{"compound": "Si4O5N2/Si(001)", "system": "Si atom (bonded to 1 H at 1.47 Å, 2 O at 1.65 to 1.67 Å and 1 N at 1.78 Å; bonded to the added H; 2.5 Å into the amorphous Si4O5N2 from the interface) at an O vacancy with added H (charge -1; 2.1 Å into the amorphous Si4O5N2 from the interface) in a stack", "method": "HSE06", "remark": "one small model of the interface", "silicon partial atomic charge (IAO scheme, ground state) [e]": 1.47}
{"compound": "nitrided SiO2/Si0.75Ge0.25(110) (strained to Si)", "system": "Si atom (bonded to 3 O at 1.60 to 1.61 Å and 1 N at 1.73 Å; bonded to the added O; 0.8 Å into the amorphous SiO2 from the interface) at an N dangling bond (backed by two Si) with O in place of the N (charge 0; 0.1 Å into the amorphous SiO2 from the interface) in a stack", "method": "HSE06", "remark": "one small model of the interface", "silicon partial atomic charge (IAO scheme, ground state) [e]": 1.74}
{"compound": "SiO2 on Si(001) (model 3)", "system": "Si atom (bonded to 3 Si at 2.32 to 2.33 Å; 2.8 Å from the defect's centre; 5.1 Å into the Si from the interface) at a Si vacancy with added 3 H (charge +1; 3.3 Å into the Si from the interface) in a stack", "method": "HSE06", "remark": "one small model of the interface", "silicon partial atomic charge (IAO scheme, ground state) [e]": 0.25}
{"compound": "HfO2 with an interfacial layer of SiO2 on Si0.75Ge0.25(001) strained to match silicon", "system": "Si atom (bonded to 3 Si at 2.31 to 2.34 Å; 2.8 Å from the defect's centre; 4.7 Å into the Si0.75Ge0.25 from the Si0.75Ge0.25/SiO2 interface at the channel's upper face) at C on Si's site with added H (charge 0; spin moment 1 μB; 3.1 Å into the Si0.75Ge0.25 from the Si0.75Ge0.25/SiO2 interface at the channel's upper face) in a stack", "method": "HSE06", "remark": "one small model of the interface; the alloy is an ordered stand-in", "silicon partial atomic charge (IAO scheme, ground state) [e]": -0.05}
{"compound": "HfO2/Si(001)", "system": "Si atom (bonded to 3 Si at 2.33 to 2.41 Å; 0.0 Å from the defect's centre; 0.7 Å into the Si from the interface) at a Si dangling bond (backed by three Si) (charge 0; spin moment 1 μB; 0.7 Å into the Si from the interface) in a stack", "method": "HSE06", "remark": "one small model of the interface", "silicon partial atomic charge (IAO scheme, ground state) [e]": -0.13}
{"compound": "SiO2/Si0.5Ge0.5(001) strained to Si", "system": "Si atom (bonded to 1 H at 1.57 Å, 2 Si at 2.33 to 2.34 Å and 1 Ge at 2.36 Å; bonded to the added H; 8.8 Å into the Si0.5Ge0.5 from the other interface) at interstitial H (charge +1; 8.3 Å into the Si0.5Ge0.5 from the interface) in a stack", "method": "HSE06", "remark": "one small model of the interface; the alloy is an ordered stand-in", "silicon partial atomic charge (IAO scheme, ground state) [e]": 0.22}
{"compound": "Si3N4 on the polar faces of Al0.25Ga0.75N", "system": "Si atom (bonded to 3 N at 1.73 to 2.10 Å and 1 Ga at 2.53 Å; 2.5 Å from the defect's centre; 1.7 Å into the amorphous Si3N4 from the interface at the metal face (0001) of Al0.25Ga0.75N) at a Ga dangling bond (backed by three N) (charge -1; 0.5 Å into the Al0.25Ga0.75N from the interface at the metal face (0001) of Al0.25Ga0.75N) in a stack", "method": "HSE06", "remark": "one small model of the interface; the defect has rebonded away from its first site", "silicon partial atomic charge (IAO scheme, ground state) [e]": 1.03}
{"compound": "simulation model 2 of a non-crystalline SiO2 layer over non-crystalline InGaZnO4", "system": "Si atom (bonded to 1 F at 1.58 Å and 3 O at 1.62 to 1.64 Å; bonded to the added F; 0.9 Å into the amorphous SiO2 from the interface) at an O vacancy with added 2 F (charge 0; at the interface) in a stack", "method": "HSE06", "remark": "one small model of the interface", "silicon partial atomic charge (IAO scheme, ground state) [e]": 1.84}